At the DFT-r2SCAN level, trigonal PtLiF6 (No. 163) shows a NN Pt–F separation of 1.90 Å and a NN Li–F separation of 2.01 Å. According to r2SCAN+U, tetragonal Cu2GdTlF8 (No. 97) has a NN Cu–F separation of 1.89 Å, a NN Gd–F separation of 2.32 Å and a NN Tl–F separation of 2.76 Å. At the DFT-r2SCAN level, rhombohedral Ni8La3Sr (No. 160) shows a distance between nearest nickel atoms of 2.56 Å, a NN La–Ni separation of 3.00 Å and a NN Sr–Ni separation of 3.03 Å. According to DFT-r2SCAN, monoclinic IrRb3Cs2O6 (No. 12) has a NN Ir–O separation of 1.92 Å, a NN Rb–O separation of 2.71 Å and a NN Cs–O separation of 2.91 Å. According to DFT-r2SCAN, orthorhombic Bi2Pd3P (No. 63) has a NN Pd–P separation of 2.26 Å and a NN Pd–Bi separation of 2.71 Å. According to r2SCAN+U, BaNi(SeO3)2 (Pnma) has a NN Se–O separation of 1.68 Å, a NN Ni–O separation of 2.07 Å and a NN Ba–O separation of 2.79 Å. At the r2SCAN+rVV10 level, orthorhombic TaFeSe4 (No. 31) shows a NN Fe–Se separation of 2.42 Å and a NN Ta–Se separation of 2.46 Å. At the DFT-r2SCAN level, Ce2CuScS5 (Cmc21) shows a NN Cu–S separation of 2.26 Å, a NN Sc–S separation of 2.48 Å and a NN Ce–S separation of 2.85 Å. At the r2SCAN+U level, monoclinic MnCuLa2Sr2O8 (No. 12) shows a NN Mn–O separation of 1.87 Å, a NN Cu–O separation of 1.89 Å, a NN La–O separation of 2.29 Å and a NN Sr–O separation of 2.59 Å. According to DFT-r2SCAN, orthorhombic FeMo5Nb6 (No. 71) has a NN Nb–Mo separation of 2.74 Å and a NN Nb–Fe separation of 2.76 Å. According to DFT-r2SCAN, orthorhombic Cu5MnSc6 (No. 71) has a NN Sc–Cu separation of 2.72 Å and a NN Sc–Mn separation of 2.86 Å. At the DFT-r2SCAN level, rhombohedral Zr2PTe (No. 160) shows a NN Zr–P separation of 2.58 Å and a NN Zr–Te separation of 2.99 Å.